{"compound": "3C-SiC", "system": "hydrogen-carbon pair (H(i)–C(Si)), 3C polytype, charge +1, C3v symmetry, atom: the defect's H, with 1 C as neighbours", "method": "DFT-r2SCAN", "largest principal self-force constant with all other atoms frozen [eV/Å²]": 30.6, "middle eigenvalue of the on-site force-constant matrix with all other atoms held fixed [eV/Å²]": 2.18, "minimum principal value of the onsite force-constant tensor Φii (all other atoms clamped) [eV/Å²]": 2.16, "harmonic zero-point energy difference (H minus D) [meV]": 78}
{"compound": "wurtzite AlN", "system": "hydrogen-carbon pair (H(i)–C(N)), charge +1, Cs symmetry, atom: the defect's H, with 1 C as neighbours", "method": "DFT-r2SCAN", "largest principal self-force constant with all other atoms frozen [eV/Å²]": 30.3, "middle eigenvalue of the on-site force-constant matrix with all other atoms held fixed [eV/Å²]": 2.65, "minimum principal value of the onsite force-constant tensor Φii (all other atoms clamped) [eV/Å²]": 0.96, "harmonic zero-point energy difference (H minus D) [meV]": 74}
{"compound": "tetragonal GeO2", "system": "nitrogen-nitrogen pair (N(O)–N(O)), charge +2, C1 symmetry, atom: one of the defect's two N, with 1 N and 2 Ge as neighbours", "method": "DFT-r2SCAN", "largest principal self-force constant with all other atoms frozen [eV/Å²]": 75.8, "middle eigenvalue of the on-site force-constant matrix with all other atoms held fixed [eV/Å²]": 25.6, "minimum principal value of the onsite force-constant tensor Φii (all other atoms clamped) [eV/Å²]": 11.3}
{"compound": "zincblende SiGe", "space_group": "F-43m", "system": "germanium-site phosphorus, an ordered alloy, charge +1, Td symmetry, atom: the defect's P, with 4 Si as neighbours", "method": "DFT-r2SCAN", "largest principal self-force constant with all other atoms frozen [eV/Å²]": 11.7, "middle eigenvalue of the on-site force-constant matrix with all other atoms held fixed [eV/Å²]": 11.7, "minimum principal value of the onsite force-constant tensor Φii (all other atoms clamped) [eV/Å²]": 11.7}